We ran GW (G0W0@PBE) on antifluorite dimagnesium plumbide (2 GPa) and found that its calculated minimum vertical band gap is 1.002 eV. We ran PBEsol on Cs2CuF6Sb (P4/mmm) (2.5 GPa) and found that its relative change in volume ΔV/V0 is -10.32 %. We ran PBE+U on CoCr2O6Sr2 (I4/mmm) and found that its enthalpy of formation is -2.11 eV per atom. We ran revPBE+D3(BJ) on InTe (indium(II) telluride) (C2/m) (remark: doubtful: it relaxed to a cell whose proportions differ from the given one's by over 8%) and found that its lowest zone-center optical phonon frequency (negative if imaginary) is 33.49 cm⁻¹. We ran PBE on O3Te3W2 (Cmm2) (remark: doubtful: it includes the strain energy of another functional's geometry) and found that its enthalpy of formation is -0.80 eV per atom. When TaTi3Si8 (Pmm2) is calculated with PBEsol, the density ρ is 5.399 g/cm³, the average nearest-neighbor distance ⟨dNN⟩ is 2.496 Å, the lattice parameter a is 3.519 Å, the lattice parameter b is 3.573 Å, the unit-cell parameter c is 13.43 Å and the ⟨d⟩ from the Ta site to its 10 NNs is 2.698 Å. Experimentally, unstrained SiC (β (cubic, 3C), F-43m) has a band gap of 2.3 eV. We ran HSE06@PBE on 3C-carborundum (uniaxial [001] strain of -1.2%) and found that its calculated Eg is 2.08 eV. We ran MACE-MPA-0+D3(BJ) (machine-learned potential) on PtS4Sn (P2/m) ((001) in-plane biaxial strain of -2.25%) and found that its lowest zone-center optical phonon frequency (negative if imaginary) is 96.07 cm⁻¹.